3C-carborundum (space group #216), H at an interstitial site, 3C polytype, charge 0, spin 1/2, about Cs symmetry, nucleus: C with 4 Si at 1.89 Å, 5.11 Å from the atom with the most spin by HSE06 hybrid DFT (remark: this charge is never the stable one; the cell is far too small for this state) → ¹³C isotropic hyperfine parameter a_iso 20.0 MHz, dipolar ¹³C hyperfine coupling constant T (A∥ = a_iso + 2T) 0.06 MHz, Voronoi atomic spin population ρ 0.003 electrons, s-orbital spin population in the atom's PAW sphere 0.003 electrons